Simulation summary

With DFT-PBE, we obtain for tetragonal Zr₃Ti₃In₂C₂ (#115) a density of states N(E) averaged over approximately EF ± 0.2 eV of 0.659 states/eV per atom.
With revPBE, we obtain for tetragonal Ba₂MnNiO₆ (#123) (-0.5% uniaxial strain along [110]) a density of states N(E) averaged over approximately EF ± 0.2 eV of 0.976 states/eV per atom, a spin polarisation near the Fermi level of -2.31 % and a largest local magnetic moment (spin contribution) of 2.430 Bohr magnetons.
With PBEsol+SOC, we obtain for hcp Ru a density of states N(E) averaged over approximately EF ± 0.2 eV of 0.770 states/eV per atom and an average vF of 6.978 10⁵ m/s.
With DFT-PBEsol, we obtain for Fe3Co2Mn (P-3m1) a density of states N(E) averaged over approximately EF ± 0.2 eV of 0.980 states/eV per atom, a spin polarisation near the Fermi level of 28.82 % and a largest local magnetic moment (spin contribution) of 2.593 Bohr magnetons.
Calculations on rhombohedral Bi (-3% uniaxial strain along [1-100]) with PW91 (remark: doubtful) yield a density of states N(E) averaged over approximately EF ± 0.2 eV of 0.101 states/eV per atom.
With DFT-PBEsol, we obtain for delafossite PdCoO2 (R-3m) (-4.5% uniaxial strain along [1-100]) (remark: doubtful) a density of states N(E) averaged over approximately EF ± 0.2 eV of 0.175 states/eV per atom.
With DFT-PBEsol, we obtain for orthorhombic PdPtSn₂ (#31) a density of states N(E) averaged over approximately EF ± 0.2 eV of 0.249 states/eV per atom.
Calculations on monoclinic HfTi₃Si₄ (#6) (+2% biaxial strain in the (001) plane) with DFT-r2SCAN yield a density of states N(E) averaged over approximately EF ± 0.2 eV of 0.270 states/eV per atom.